| Formula | Symmetry | Case | Functional | Remark | Result | expt. |
|---|---|---|---|---|---|---|
| NiCo5 | P-62m | - | r2SCAN+rVV10 | - | ΔE_f 0.01 eV atom⁻¹ | - |
| Cs2HfO3 | Cmcm | - | r²SCAN | - | theoretical density 6.33 g cm⁻³; decomposition energy ΔE_d (compound minus competing phases) -71 meV atom⁻¹; atomization energy per atom 5.40 eV atom⁻¹ | - |
| CoHo3O6 | Cmc21 | - | r2SCAN+rVV10 | 4f moments left out; the magnetic order is undecided | net magnetization 0.40 μB/atom | - |
| IrSbSe4 | C2/m | - | r2SCAN+rVV10 | - | ΔE_f -0.21 eV atom⁻¹ | - |
| Ca3P2 | C2/m | - | r2SCAN+rVV10 | - | ΔE_f -1.33 eV atom⁻¹ | Ca3P2 (phase not stated): formation enthalpy = -506 kJ/mol (single crystal, 298 K) |
| barium digermanate | Cmce | S at an interstitial site (S_i) | the study of a defect (r2SCAN, against HSE06's band edges) | - | ΔE_f of the defect at midgap under optimal growth conditions for its formation 3.64 eV; interstitial formation energy at mid-gap (elemental reference) 3.07 eV | - |
| L10 ZnNi | - | (101)-oriented surface | RPBE | - | DFT-RPBE adsorption energy E_ads of N 0.92 eV | - |
| ZrCa2O4 | Pbam | Li at an interstitial site (Li_i) | r2SCAN, against HSE06's band edges | - | donor ionization energy 0.86 eV; trap depth of the deepest defect level, relative to the nearest band edge 0.86 eV | - |